We ran Hartree-Fock on La4SOSe4 [Amm2] (remark: doubtful: it includes the strain energy of another functional's geometry) and found that its energy of mixing from La2SSe2 and La2OSe2 in the Cmcm structure is -15.21 meV/atom.